Calculated properties

Compound, Space group, Case, Theory, Remark, Work function Φ [eV]
Au1 Pd3 Sn1, -, "(001)-cut slab, ca. 9 Å thick, in the ordered crystal's own setting, outermost Sn sites occupied by Sb", DFT-HSE06, -, 4.92
Hf1 P2 Sc2, P4/mbm, "(100)-oriented surface, 13.8 Å thin film", optB88-vdW, -, 4.11
Co4AgAl5, P4/mmm, "(110) surface, 8.0 Å film", SG4, -, 4.75
Zr4FeGa, P4/mcc, "(110) surface, 9.1 Å film", HISS, -, 3.08
Co1 Cu5 Pt4, P1̄, "(100)-oriented surface, 8.5 Å thin film", vdW-DF-C09, -, 5.09
As1 B1 Si2, I4̄2d, "(110)-oriented surface, 7.2 Å thin film", TASK, -, 4.54
S3 Sc2 Y1, P3̄m1, "(112̄0)-oriented surface, 7.4 Å thin film", DFT-PBEsol, -, 3.04
Al1 Cu1 Ni2, I4/mmm, "(100)-oriented surface, 3.7 Å thin film", DFT-r2SCAN, -, 4.70
Ga2 Pd7 Sc1, I4/mmm, "(100)-oriented surface, 6.0 Å thin film", DFT-HSE06, -, 4.41
Bi1 Pt2 Y2, P4/mbm, "(100)-oriented surface, 3.9 Å thin film", HSE03+SOC, -, 4.20
Ba2 Mn1 O4, I4/mmm, "(100)-oriented surface, 9.8 Å thin film", r2SCAN+rVV10, not the ground state, 3.56
Hg1 La1 Pd1, P6̄2m, "(101̄0)-oriented surface, 13.4 Å thin film", DFT-r2SCAN, -, 3.07